| crystal | symmetry | case | functional | remark | result |
|---|---|---|---|---|---|
| monoclinic Ag<sub>3</sub>Pt<sub>5</sub> | Cm | iron incorporated on the platinum sublattice (site 1 of 3), 1 in 20 | HSE06 hybrid DFT | - | average DOS within approximately ±0.4 eV of the Fermi level 0.478 states/eV per atom; degree of spin polarisation around E<sub>F</sub> -12.43 %; total magnetic moment per cell 7.152 Bohr magnetons; maximum atom-resolved spin moment 3.825 Bohr magnetons |
| tetragonal ZnCdMg<sub>2</sub>O<sub>4</sub>(1 0 0) surface | I-42m | 7.1 Å film | vdW-DF2 | doubtful: it includes the strain energy of another functional's geometry | surface energy per unit area 2.3 J m-2 |